Relaxed structures from a DFT study of these cases:
- a Se vacancy with added H near the interface of amorphous Al2O3 on monolayer WSe2
- a Se vacancy near the interface of amorphous Al2O3 on monolayer WSe2

They can include metastable forms and reference structures, such as a clean host or a free molecule. Learned potentials proposed many of the starting structures, and made any amorphous part.

A periodic cell (Al64H9O100Se31W16, charge -2, net moment 1 μB), relaxed in r2SCAN+rVV10:
220
Lattice="13.1978 0 0 0 11.4296 0 0 0 19.3007" pbc="T T T"
Se 1.148 0.743 1.547
Se 7.672 0.738 1.52
Se 10.992 0.711 1.496
Se 6.042 9.285 1.545
Se 9.339 9.27 1.522
Se 4.395 0.73 1.567
Se 2.74 3.595 1.586
Se 6.045 3.577 1.588
Se 9.341 3.583 1.627
Se 1.076 6.429 1.626
Se 4.396 6.414 1.571
Se 7.722 6.397 1.587
Se 2.726 9.29 1.566
Se 12.641 9.311 1.573
Se 12.603 3.583 1.711
Se 11.009 6.435 1.673
W 9.334 11.224 3.132
W 4.387 2.636 3.25
W 4.388 8.329 3.21
W 7.699 8.33 3.205
W 10.973 8.385 3.246
W 2.753 11.201 3.233
W 6.056 11.204 3.211
W 12.679 11.298 3.183
W 10.899 2.492 3.273
W 1.139 2.597 3.268
W 7.692 2.611 3.253
W 2.755 5.487 3.267
W 6.05 5.481 3.252
W 9.347 5.455 3.301
W 12.648 5.49 3.325
W 1.082 8.362 3.253
H 11.521 0.844 4.199
Se 6.034 9.288 4.846
Se 1.093 0.719 4.914
Se 4.418 0.716 4.9
Se 7.762 0.696 4.891
Se 12.594 3.482 4.924
Se 2.753 3.58 4.939
Se 6.042 3.571 4.917
Se 4.411 6.445 4.91
Se 1.109 6.458 4.939
Se 7.696 6.453 4.92
Se 10.984 6.479 4.948
Se 2.76 9.291 4.892
Se 9.336 9.373 4.858
Se 12.606 9.412 4.884
Se 9.339 3.49 4.98
H 1.29 7.397 7.011
H 1.654 11.004 6.976
H 9.435 6.219 7.326
H 7.372 8.661 7.627
O 12.252 0.635 7.653
O 6.876 9.475 7.816
O 9.618 10.373 7.775
O 1.412 10.55 7.799
O 1.298 2.336 7.919
O 9.352 5.48 7.935
O 1.209 7.62 7.964
Al 10.55 0.495 8.103
O 6.757 6.187 8.137
O 4.114 7.566 8.106
O 9.021 1.222 8.249
O 6.947 3.465 8.329
O 12.028 9.005 8.34
O 6.553 0.602 8.361
O 4.174 1.993 8.401
Al 12.869 2.225 8.422
O 11.503 3.23 8.381
O 11.949 6.003 8.395
Al 7.947 10.989 8.353
O 4.27 4.797 8.53
Al 5.23 8.989 8.469
Al 12.925 10.592 8.527
O 4.153 10.37 8.611
Al 5.254 3.361 8.684
Al 12.759 7.421 8.712
Al 10.79 4.761 8.832
Al 7.832 5.023 8.805
Al 5.25 6.361 8.876
Al 4.969 0.488 8.984
Al 2.614 7.374 9.016
Al 10.468 9.504 9.032
Al 2.501 2.069 9.068
Al 8.107 2.383 9.109
Al 2.36 10.336 9.341
O 9.179 3.758 9.544
O 11.267 11.08 9.646
O 5.83 8.074 9.812
O 2.211 5.904 9.88
O 9.652 8.274 9.878
O 2.597 0.532 10.009
O 0.622 10.14 9.999
O 8.238 10.55 10.102
O 13.053 1.782 10.214
Al 3.502 4.66 10.203
O 2.772 8.723 10.188
O 2.363 3.236 10.432
O 5.156 3.444 10.525
O 0.005 7.479 10.467
O 4.815 5.978 10.647
O 4.994 0.679 10.732
O 7.623 1.809 10.679
O 7.476 5.087 10.665
O 10.506 5.55 10.664
Al 11.854 0.757 11.128
Al 0.886 6.024 11.112
Al 8.389 9.015 11.097
Al 9.094 4.471 11.247
O 13.132 4.502 11.249
Al 10.561 7.302 11.277
Al 8.437 0.334 11.45
Al 13.066 9.261 11.358
Al 0.784 2.846 11.479
Al 5.619 7.683 11.479
O 10.133 0.958 11.643
Al 6.028 1.858 11.577
Al 5.915 4.786 11.592
Al 3.409 0.648 11.653
O 11.343 8.898 11.716
O 8.944 7.507 11.964
Al 2.872 8.721 11.977
O 6.76 8.965 12.01
O 10.321 3.511 12.152
Al 11.596 4.77 12.16
O 12.537 10.877 12.225
O 3.497 10.394 12.391
O 1.769 1.027 12.545
O 1.867 6.243 12.5
O 1.195 8.907 12.536
O 8.946 10.127 12.476
O 6.943 0.46 12.578
O 12.447 1.886 12.64
O 6.309 6.396 12.647
O 4.246 7.829 12.615
O 6.488 3.34 12.658
O 11.534 6.519 12.656
O 4.202 1.924 12.793
O 1.672 3.489 13.047
O 4.378 4.811 13.018
O 8.625 5.156 13.125
Al 7.971 6.788 13.148
Al 10.695 10.027 13.072
Al 10.472 1.957 13.198
Al 0.212 0.537 13.466
Al 7.228 9.701 13.586
O 8.619 2.241 13.736
Al 2.504 5.139 13.707
O 12.104 4.335 13.817
Al 4.858 6.515 13.795
Al 2.63 1.995 13.885
Al 5.1 3.26 13.914
O 10.689 0.107 14.042
Al 7.906 3.833 13.999
Al 3.828 10.411 14.126
Al 7.423 1.038 14.166
Al 11.671 7.101 14.293
O 7.761 8.075 14.338
Al 1.06 8.994 14.28
Al 0.36 3.575 14.357
O 10.832 8.72 14.382
O 5.458 9.992 14.614
O 0.379 10.576 14.691
O 0.847 1.899 14.845
O 3.424 6.239 14.822
O 2.761 9.135 14.838
O 7.814 10.882 14.786
O 3.231 0.494 14.859
O 6.039 1.845 14.933
O 3.556 3.236 14.94
O 6.42 4.354 14.868
O 0.079 7.676 14.938
O 10.86 2.36 14.95
O 1.297 4.917 15.039
Al 11.093 4.09 15.306
O 5.689 7.025 15.433
O 10.941 5.964 15.463
Al 10.538 0.701 15.724
O 9.193 4.191 15.785
Al 7.416 7.685 16.068
Al 10.44 8.991 16.133
O 12.664 3.645 16.229
O 8.792 1.242 16.307
Al 4.256 6.475 16.334
Al 5.648 10.18 16.397
O 12.156 0.582 16.503
O 9.279 7.747 16.523
Al 0.088 10.622 16.525
Al 8.118 10.942 16.538
Al 3.112 0.549 16.634
Al 6.471 4.73 16.575
Al 9.477 5.969 16.623
O 9.818 10.536 16.554
Al 5.966 1.795 16.706
Al 0.234 1.915 16.674
Al 3.484 3.498 16.701
Al 0.756 4.828 16.711
Al 2.909 9 16.665
O 7.606 6.028 16.824
Al 0.076 7.843 16.777
O 7.064 9.255 16.816
O 12.035 9.106 16.875
Al 8.827 2.849 16.957
O 4.693 4.832 16.982
O 1.224 9.213 16.987
O 3.957 10.418 16.955
O 6.477 0.182 17.077
O 1.415 0.513 17.051
O 4.218 1.905 17.15
O 7.03 3.144 17.255
O 1.855 3.546 17.282
O 0.365 6.315 17.445
O 3.625 7.646 17.362
O 10.185 2.795 18.035
O 10.173 5.364 18.089
H 11.745 2.262 18.336
H 10.343 3.731 18.315
O 12.742 2.131 18.391
H 10.484 5.938 18.798
H 13.066 2.789 19.038

A periodic cell (Al64H9O100Se31W16, charge -2, net moment 1 μB), relaxed in r2SCAN+rVV10:
220
Lattice="13.1978 0 0 0 11.4296 0 0 0 19.3007" pbc="T T T"
Se 10.905 0.647 1.53
Se 1.057 0.646 1.559
Se 4.319 0.65 1.594
Se 7.615 0.67 1.597
Se 2.645 3.505 1.612
Se 5.95 3.505 1.619
Se 9.223 3.524 1.637
Se 4.306 6.334 1.599
Se 7.628 6.35 1.626
Se 2.65 9.2 1.589
Se 5.968 9.221 1.589
Se 9.267 9.221 1.582
Se 12.571 9.182 1.556
Se 12.507 3.509 1.724
Se 0.984 6.324 1.65
Se 10.916 6.357 1.703
W 12.572 11.123 3.141
W 4.309 8.247 3.24
W 2.667 11.118 3.245
W 9.303 11.162 3.241
W 1.028 2.509 3.282
W 10.777 2.465 3.288
W 4.292 2.552 3.278
W 7.6 2.573 3.297
W 2.664 5.397 3.292
W 5.955 5.409 3.285
W 9.248 5.39 3.328
W 0.995 8.26 3.266
W 7.623 8.278 3.257
W 10.924 8.303 3.274
W 5.964 11.133 3.259
W 12.546 5.394 3.355
H 10.405 0.924 4.25
Se 0.942 0.605 4.892
Se 4.304 0.638 4.934
Se 7.651 0.634 4.934
Se 4.314 6.364 4.94
Se 2.669 9.208 4.905
Se 5.942 9.215 4.893
Se 9.283 9.274 4.92
Se 12.533 9.323 4.913
Se 12.496 3.38 4.95
Se 2.645 3.487 4.958
Se 5.934 3.503 4.955
Se 9.236 3.458 5.015
Se 1.014 6.363 4.965
Se 7.6 6.386 4.951
Se 10.897 6.4 4.974
H 1.31 7.421 7.015
H 1.669 11.021 6.979
H 9.47 6.243 7.346
H 7.406 8.69 7.625
O 12.28 0.657 7.669
O 6.908 9.502 7.819
O 9.652 10.397 7.783
O 1.437 10.57 7.806
O 1.326 2.352 7.925
O 9.38 5.498 7.948
O 1.236 7.638 7.968
Al 10.58 0.517 8.118
O 4.143 7.586 8.109
O 6.788 6.209 8.151
O 9.05 1.246 8.25
O 6.978 3.488 8.335
O 6.584 0.628 8.374
O 4.205 2.014 8.406
Al 12.898 2.245 8.432
O 11.533 3.251 8.398
O 11.973 6.026 8.404
O 12.058 9.027 8.355
Al 7.977 11.012 8.357
O 4.299 4.819 8.536
Al 5.26 9.01 8.467
Al 12.953 10.614 8.541
O 4.184 10.391 8.614
Al 5.284 3.383 8.688
Al 12.787 7.442 8.72
Al 10.818 4.781 8.846
Al 7.861 5.043 8.819
Al 5.279 6.383 8.884
Al 4.999 0.509 8.991
Al 2.643 7.395 9.019
Al 10.496 9.526 9.043
Al 2.531 2.09 9.072
Al 8.134 2.403 9.115
Al 2.391 10.358 9.345
O 9.207 3.775 9.556
O 11.295 11.101 9.659
O 5.855 8.098 9.816
O 2.241 5.924 9.884
O 9.68 8.291 9.883
O 2.628 0.552 10.013
O 0.653 10.164 10.011
O 8.273 10.571 10.107
O 13.085 1.801 10.224
Al 3.533 4.68 10.209
O 2.801 8.743 10.19
O 2.393 3.256 10.437
O 5.187 3.465 10.53
O 0.038 7.499 10.473
O 5.024 0.701 10.739
O 7.654 1.829 10.687
O 7.506 5.108 10.676
O 10.535 5.567 10.674
O 4.846 5.999 10.654
Al 11.884 0.778 11.139
Al 0.917 6.043 11.118
Al 8.42 9.035 11.103
Al 9.122 4.488 11.259
O 13.162 4.52 11.256
Al 10.59 7.32 11.283
Al 13.097 9.278 11.365
Al 8.467 0.354 11.456
Al 0.818 2.865 11.485
Al 5.649 7.706 11.484
Al 6.058 1.881 11.582
Al 5.945 4.806 11.601
Al 3.44 0.67 11.658
O 10.163 0.98 11.651
O 11.373 8.916 11.718
O 8.974 7.528 11.972
Al 2.903 8.744 11.979
O 6.791 8.987 12.014
O 10.351 3.531 12.165
Al 11.627 4.788 12.168
O 12.563 10.894 12.236
O 3.527 10.416 12.396
O 1.899 6.261 12.506
O 1.226 8.926 12.541
O 8.977 10.147 12.482
O 6.973 0.478 12.582
O 1.799 1.048 12.55
O 12.476 1.904 12.649
O 4.276 7.851 12.619
O 6.518 3.359 12.666
O 6.338 6.419 12.653
O 11.566 6.538 12.661
O 4.232 1.945 12.8
O 4.41 4.832 13.025
O 1.704 3.508 13.053
O 8.655 5.178 13.136
Al 10.729 10.049 13.076
Al 10.501 1.974 13.208
Al 8 6.81 13.154
Al 0.243 0.556 13.473
Al 7.261 9.726 13.59
O 8.649 2.26 13.748
Al 2.537 5.158 13.713
O 12.137 4.355 13.824
Al 4.888 6.539 13.8
Al 2.663 2.015 13.89
Al 5.134 3.282 13.922
O 10.717 0.128 14.049
Al 7.949 3.857 14.023
Al 3.859 10.431 14.131
Al 7.449 1.06 14.169
Al 11.703 7.12 14.298
O 7.792 8.099 14.343
Al 1.093 9.012 14.285
Al 0.393 3.595 14.363
O 10.866 8.74 14.385
O 5.489 10.015 14.618
O 0.412 10.595 14.696
O 3.454 6.261 14.828
O 2.793 9.155 14.844
O 7.844 10.908 14.793
O 3.261 0.514 14.865
O 0.878 1.918 14.851
O 6.068 1.866 14.942
O 3.588 3.257 14.947
O 6.452 4.374 14.877
O 0.111 7.694 14.943
O 10.891 2.38 14.959
O 1.33 4.936 15.045
Al 11.127 4.109 15.312
O 5.719 7.049 15.437
O 10.969 5.981 15.467
Al 10.568 0.719 15.731
O 9.217 4.208 15.785
Al 7.444 7.709 16.071
Al 10.472 9.011 16.135
O 12.696 3.663 16.237
O 8.829 1.262 16.327
Al 4.287 6.497 16.339
Al 5.679 10.203 16.402
O 12.188 0.598 16.505
O 9.309 7.768 16.524
Al 0.12 10.64 16.529
Al 8.149 10.964 16.546
Al 3.143 0.57 16.641
Al 6.502 4.75 16.583
Al 9.504 5.991 16.623
O 9.849 10.553 16.558
Al 5.998 1.817 16.715
Al 0.263 1.931 16.677
Al 3.516 3.519 16.707
Al 0.789 4.847 16.718
Al 2.941 9.02 16.672
O 7.635 6.051 16.827
Al 0.108 7.862 16.783
O 7.094 9.277 16.823
O 12.067 9.125 16.879
Al 8.862 2.87 16.972
O 4.724 4.853 16.989
O 1.256 9.233 16.993
O 3.989 10.439 16.961
O 6.508 0.204 17.085
O 1.446 0.532 17.056
O 4.25 1.926 17.157
O 7.062 3.165 17.266
O 1.888 3.568 17.291
O 3.658 7.666 17.369
O 0.398 6.335 17.451
O 10.227 2.826 18.042
O 10.196 5.384 18.088
H 11.772 2.288 18.337
H 10.381 3.764 18.319
O 12.768 2.138 18.394
H 10.467 5.955 18.817
H 13.101 2.784 19.044

A periodic cell (Al64H9O100Se31W16, charge -1), relaxed in r2SCAN+rVV10:
220
Lattice="13.1978 0 0 0 11.4296 0 0 0 19.3007" pbc="T T T"
Se 1.102 0.842 1.527
Se 10.936 0.817 1.454
Se 7.625 0.859 1.5
Se 6.006 9.397 1.528
Se 9.312 9.386 1.52
Se 4.353 0.842 1.555
Se 2.725 3.713 1.563
Se 6.03 3.695 1.574
Se 1.034 6.548 1.617
Se 4.367 6.529 1.558
Se 7.695 6.513 1.568
Se 10.973 6.559 1.647
Se 2.688 9.404 1.555
Se 12.604 9.453 1.575
Se 9.364 3.666 1.66
Se 12.58 3.737 1.66
W 9.269 11.354 3.132
W 12.614 0.062 3.154
W 1.095 2.739 3.234
W 4.366 2.749 3.232
W 7.657 2.695 3.242
W 2.723 5.598 3.249
W 6.028 5.598 3.239
W 4.355 8.447 3.197
W 7.661 8.447 3.196
W 1.052 8.48 3.238
W 10.942 8.499 3.241
W 2.707 11.318 3.221
W 6.018 11.315 3.198
W 11.072 2.552 3.261
W 9.322 5.592 3.283
W 12.599 5.604 3.32
H 10.447 0.768 4.195
Se 5.997 9.403 4.84
Se 9.29 9.479 4.842
Se 12.573 9.573 4.849
Se 4.37 0.83 4.882
Se 7.683 0.806 4.89
Se 1.028 0.867 4.899
Se 9.381 3.579 4.899
Se 2.727 3.692 4.915
Se 6.024 3.686 4.905
Se 1.073 6.574 4.919
Se 4.378 6.557 4.891
Se 7.664 6.566 4.913
Se 2.723 9.408 4.881
Se 12.627 3.598 4.955
Se 10.946 6.599 4.952
H 1.299 7.413 7.03
H 1.655 11.034 7.022
H 9.436 6.217 7.372
O 12.237 0.606 7.669
H 7.364 8.56 7.722
O 6.876 9.395 7.827
O 9.614 10.327 7.792
O 1.402 10.532 7.808
O 1.296 2.289 7.928
O 9.35 5.446 7.938
O 1.216 7.605 7.987
Al 10.54 0.448 8.132
O 6.757 6.152 8.144
O 4.114 7.524 8.123
O 9.01 1.181 8.248
O 6.531 0.518 8.336
O 6.953 3.422 8.335
O 12.028 8.975 8.343
O 4.175 1.954 8.41
Al 12.866 2.192 8.443
O 11.517 3.218 8.375
O 11.94 5.99 8.382
Al 7.936 10.927 8.37
O 4.277 4.754 8.545
Al 5.223 8.949 8.495
Al 12.917 10.565 8.547
O 4.138 10.325 8.617
Al 5.26 3.317 8.706
Al 12.762 7.394 8.727
Al 10.796 4.74 8.841
Al 7.832 4.989 8.816
Al 5.252 6.321 8.896
Al 4.96 0.441 8.991
Al 2.618 7.338 9.041
Al 2.501 2.032 9.081
Al 8.128 2.357 9.121
Al 10.469 9.459 9.051
Al 2.353 10.297 9.357
O 9.19 3.728 9.552
O 11.263 11.041 9.663
O 5.827 8.031 9.834
O 2.208 5.863 9.89
O 9.646 8.227 9.887
O 2.594 0.494 10.021
O 0.619 10.099 10.01
O 8.236 10.506 10.116
O 13.048 1.745 10.227
Al 3.499 4.622 10.215
O 2.774 8.687 10.209
O 2.365 3.196 10.446
O 5.166 3.399 10.541
O 0.007 7.44 10.48
O 4.99 0.64 10.738
O 7.619 1.766 10.673
O 7.478 5.048 10.673
O 10.515 5.515 10.67
O 4.812 5.934 10.663
Al 11.85 0.724 11.147
Al 0.888 5.986 11.131
Al 8.392 8.974 11.118
Al 9.101 4.442 11.258
O 13.138 4.461 11.265
Al 10.566 7.263 11.289
Al 13.068 9.221 11.371
Al 8.434 0.295 11.459
Al 0.789 2.803 11.499
Al 5.622 7.651 11.504
Al 6.025 1.825 11.575
Al 5.915 4.752 11.605
Al 3.408 0.612 11.665
O 10.128 0.925 11.655
O 11.342 8.863 11.714
O 8.952 7.47 11.984
Al 2.875 8.681 11.999
O 6.765 8.929 12.031
O 10.321 3.475 12.165
Al 11.602 4.728 12.174
O 12.532 10.837 12.24
O 3.495 10.36 12.408
O 1.876 6.213 12.514
O 1.195 8.873 12.55
O 8.947 10.092 12.492
O 6.938 0.432 12.578
O 1.763 1.001 12.554
O 4.252 7.792 12.64
O 12.442 1.847 12.652
O 6.491 3.303 12.67
O 6.315 6.359 12.663
O 11.546 6.48 12.663
O 4.2 1.891 12.806
O 4.385 4.774 13.036
O 1.675 3.458 13.068
O 8.628 5.117 13.134
Al 10.702 9.995 13.076
Al 10.472 1.921 13.217
Al 7.978 6.752 13.168
Al 0.208 0.501 13.479
Al 7.235 9.66 13.61
Al 2.511 5.11 13.725
O 8.618 2.202 13.767
O 12.103 4.294 13.832
Al 4.871 6.475 13.818
Al 2.631 1.963 13.898
Al 5.094 3.225 13.929
Al 7.883 3.79 13.977
O 10.691 0.075 14.052
Al 3.83 10.379 14.142
Al 7.405 1.004 14.164
Al 11.686 7.066 14.298
Al 1.064 8.964 14.292
Al 0.365 3.55 14.375
O 7.765 8.038 14.359
O 10.849 8.686 14.383
O 5.459 9.958 14.633
O 0.38 10.544 14.708
O 3.438 6.201 14.845
O 7.81 10.861 14.8
O 3.225 0.462 14.874
O 6.032 1.814 14.945
O 0.836 1.866 14.859
O 6.428 4.324 14.881
O 2.762 9.103 14.855
O 10.864 2.322 14.974
O 3.552 3.206 14.96
O 0.092 7.641 14.953
O 1.293 4.901 15.054
Al 11.093 4.058 15.321
O 10.964 5.937 15.477
O 5.71 6.976 15.467
Al 10.53 0.656 15.734
O 9.222 4.17 15.829
Al 7.432 7.647 16.096
Al 10.444 8.953 16.128
O 12.674 3.609 16.247
O 8.818 1.204 16.365
Al 4.268 6.439 16.359
Al 5.649 10.149 16.415
O 12.141 0.53 16.526
O 9.287 7.712 16.523
Al 0.083 10.578 16.54
Al 3.106 0.521 16.648
Al 6.491 4.702 16.587
Al 9.508 5.939 16.65
O 9.815 10.489 16.553
Al 8.119 10.91 16.553
Al 5.966 1.766 16.718
Al 0.194 1.86 16.663
Al 3.496 3.48 16.722
Al 0.759 4.808 16.726
Al 2.91 8.967 16.678
Al 0.07 7.809 16.785
O 7.067 9.223 16.835
O 7.637 5.987 16.877
O 12.035 9.073 16.885
Al 8.84 2.82 16.977
O 4.716 4.8 17.006
O 1.225 9.174 17.012
O 3.955 10.388 16.974
O 6.478 0.153 17.094
O 1.404 0.49 17.069
O 4.216 1.876 17.167
O 7.039 3.109 17.267
O 1.888 3.59 17.34
O 3.613 7.605 17.38
O 0.264 6.269 17.474
O 10.177 2.833 18.09
O 10.292 5.432 18.13
H 11.721 2.307 18.335
H 10.336 3.783 18.331
H 11.154 5.821 18.31
O 12.717 2.122 18.396
H 13.089 2.813 18.97

A periodic cell (Al64H9O100Se31W16, charge -1), relaxed in r2SCAN+rVV10:
220
Lattice="13.1978 0 0 0 11.4296 0 0 0 19.3007" pbc="T T T"
Se 1.107 0.834 1.534
Se 7.633 0.834 1.519
Se 10.961 0.801 1.461
Se 6.01 9.39 1.549
Se 12.606 9.375 1.546
Se 4.355 0.825 1.566
Se 2.683 3.685 1.581
Se 5.987 3.69 1.575
Se 9.305 3.695 1.627
Se 1.028 6.513 1.619
Se 4.351 6.514 1.569
Se 7.688 6.517 1.585
Se 2.692 9.38 1.555
Se 9.311 9.431 1.566
Se 12.523 3.673 1.707
Se 10.957 6.542 1.657
W 12.636 11.342 3.146
W 9.298 0.035 3.163
W 4.337 2.733 3.243
W 7.631 2.72 3.24
W 6.012 5.589 3.248
W 4.351 8.432 3.208
W 7.658 8.443 3.213
W 1.047 8.451 3.242
W 10.966 8.483 3.25
W 2.707 11.291 3.225
W 6.018 11.31 3.218
W 10.791 2.543 3.262
W 1.071 2.687 3.257
W 2.706 5.574 3.259
W 9.307 5.571 3.302
W 12.585 5.59 3.319
H 11.433 0.735 4.195
Se 9.307 9.522 4.827
Se 1.03 0.8 4.891
Se 4.362 0.814 4.894
Se 7.688 0.844 4.916
Se 12.512 3.557 4.899
Se 2.691 3.667 4.93
Se 5.987 3.681 4.91
Se 1.063 6.544 4.928
Se 4.364 6.541 4.901
Se 7.654 6.562 4.925
Se 2.72 9.384 4.887
Se 5.995 9.393 4.856
Se 12.588 9.493 4.884
Se 9.269 3.588 4.971
Se 10.941 6.583 4.959
H 1.304 7.417 7.033
H 1.651 11.036 7.023
H 9.444 6.232 7.385
O 12.24 0.61 7.669
H 7.37 8.563 7.732
O 6.883 9.399 7.834
O 9.617 10.33 7.798
O 1.405 10.536 7.813
O 1.301 2.288 7.926
O 9.357 5.456 7.944
O 1.222 7.611 7.989
Al 10.543 0.452 8.133
O 6.763 6.159 8.149
O 4.119 7.529 8.126
O 6.536 0.52 8.34
O 9.014 1.185 8.253
O 6.959 3.428 8.339
O 4.18 1.959 8.412
Al 12.87 2.197 8.441
O 11.522 3.224 8.38
O 11.947 5.996 8.387
O 12.033 8.981 8.35
Al 7.941 10.931 8.379
O 4.283 4.759 8.546
Al 5.228 8.954 8.498
O 4.143 10.329 8.619
Al 12.921 10.572 8.553
Al 5.266 3.321 8.707
Al 12.769 7.401 8.732
Al 10.804 4.747 8.846
Al 7.838 4.994 8.82
Al 5.257 6.326 8.899
Al 4.964 0.445 8.993
Al 2.623 7.344 9.044
Al 2.505 2.035 9.081
Al 8.134 2.363 9.125
Al 10.474 9.465 9.058
Al 2.357 10.302 9.36
O 9.196 3.734 9.554
O 11.269 11.048 9.666
O 5.831 8.036 9.839
O 2.212 5.868 9.891
O 9.65 8.233 9.893
O 2.599 0.498 10.024
O 0.624 10.106 10.015
O 8.242 10.511 10.123
O 13.054 1.75 10.228
Al 3.503 4.626 10.215
O 2.779 8.691 10.212
O 2.368 3.201 10.445
O 5.171 3.403 10.543
O 0.014 7.447 10.484
O 4.996 0.643 10.74
O 7.625 1.771 10.677
O 7.483 5.053 10.676
O 10.521 5.522 10.674
O 4.816 5.938 10.665
Al 0.894 5.992 11.133
Al 8.4 8.98 11.125
Al 11.857 0.731 11.15
Al 9.108 4.449 11.259
O 13.143 4.468 11.267
Al 10.572 7.269 11.294
Al 13.074 9.227 11.376
Al 8.441 0.301 11.465
Al 0.793 2.81 11.501
Al 5.629 7.657 11.509
Al 6.029 1.827 11.577
Al 5.918 4.757 11.604
Al 3.413 0.615 11.668
O 10.134 0.931 11.66
O 11.348 8.869 11.718
O 8.959 7.474 11.991
Al 2.881 8.684 12.002
O 6.772 8.934 12.037
O 10.327 3.481 12.167
Al 11.608 4.735 12.178
O 12.537 10.844 12.245
O 3.502 10.364 12.411
O 1.885 6.22 12.515
O 8.955 10.098 12.498
O 6.944 0.439 12.582
O 1.77 1.004 12.558
O 4.259 7.797 12.644
O 1.201 8.879 12.554
O 12.451 1.855 12.654
O 6.495 3.308 12.67
O 6.322 6.363 12.665
O 11.554 6.487 12.668
O 4.207 1.895 12.808
O 4.392 4.779 13.038
O 1.682 3.464 13.07
O 8.634 5.119 13.138
Al 10.711 10.003 13.081
Al 10.479 1.928 13.221
Al 7.985 6.755 13.173
Al 0.214 0.508 13.483
Al 7.243 9.662 13.616
Al 2.516 5.116 13.727
O 8.623 2.208 13.77
O 12.11 4.3 13.835
Al 4.879 6.479 13.822
Al 2.635 1.967 13.902
Al 5.097 3.228 13.931
Al 7.873 3.789 13.959
O 10.701 0.083 14.057
Al 3.84 10.383 14.144
Al 7.413 1.007 14.169
Al 11.695 7.074 14.302
Al 1.072 8.972 14.296
Al 0.371 3.556 14.379
O 7.773 8.041 14.365
O 10.858 8.694 14.388
O 5.469 9.961 14.636
O 0.388 10.552 14.713
O 3.445 6.206 14.848
O 7.819 10.865 14.804
O 3.235 0.466 14.876
O 6.039 1.819 14.946
O 0.846 1.873 14.864
O 6.435 4.327 14.881
O 2.771 9.109 14.858
O 10.871 2.33 14.977
O 3.558 3.209 14.962
O 0.102 7.649 14.956
O 1.3 4.907 15.056
Al 11.101 4.066 15.326
O 10.977 5.947 15.482
O 5.719 6.978 15.471
Al 10.542 0.665 15.74
O 9.245 4.18 15.852
Al 7.444 7.65 16.102
Al 10.454 8.959 16.135
O 12.68 3.617 16.251
O 8.827 1.21 16.366
Al 4.276 6.443 16.362
Al 5.66 10.154 16.418
O 12.154 0.543 16.534
O 9.298 7.717 16.531
Al 0.094 10.589 16.545
Al 6.5 4.708 16.587
O 9.827 10.497 16.558
Al 8.13 10.916 16.556
Al 3.117 0.526 16.651
Al 5.975 1.772 16.72
Al 0.212 1.874 16.676
Al 3.503 3.483 16.724
Al 0.766 4.813 16.729
Al 9.522 5.943 16.659
Al 2.92 8.972 16.681
Al 0.081 7.817 16.788
O 7.077 9.228 16.839
O 7.646 5.992 16.882
O 12.045 9.081 16.89
Al 8.85 2.826 16.983
O 4.722 4.803 17.008
O 1.235 9.182 17.015
O 3.966 10.393 16.977
O 6.489 0.159 17.097
O 1.416 0.496 17.074
O 4.226 1.881 17.17
O 7.046 3.115 17.269
O 1.891 3.584 17.334
O 3.623 7.611 17.382
O 0.281 6.277 17.477
O 10.17 2.827 18.117
O 10.306 5.43 18.137
H 10.346 3.777 18.34
H 11.16 5.828 18.334
O 12.732 2.134 18.406
H 11.736 2.297 18.35
H 13.082 2.817 19.005
